{"compound": "InRh2Si", "space_group": "No. 123", "method": "PBEsol", "mean ρ_0 × λ over crystal directions [10⁻¹⁶ Ω m²]": 14.18, "ρλ figure of merit for basal-plane transport [10⁻¹⁶ Ω m²]": 15.86, "ρλ along the c-axis [10⁻¹⁶ Ω m²]": 11.70, "ν_H": 0.362, "longitudinal wave speed c_L in a polycrystal [km s⁻¹]": 5.200, "polycrystalline shear wave velocity [km s⁻¹]": 2.420}
{"compound": "AlGa2P2Sb", "space_group": "Cm", "system": "-1% biaxial strain in the (100) plane", "method": "AM05", "volume per atom [Å3/atom]": 22.5}
{"compound": "HfSn2S5Se", "space_group": "P3m1", "method": "LDA", "hole effective mass (harmonic mean over directions) [mₑ]": 2.693}
{"compound": "Mn2SnO4", "space_group": "No. 65", "method": "PBEsol", "VRH shear modulus G [GPa]": 43.01, "Young's modulus E in the Hill approximation [GPa]": 114.2, "largest single-site spin moment (m_max) [Bohr magnetons]": 4.236, "ν_H": 0.328, "longitudinal wave speed c_L in a polycrystal [km s⁻¹]": 5.468, "experimental value": "Mn2SnO4 (spinel, Fd-3m): longitudinal speed of sound = 5.99 km/s (polycrystal)"}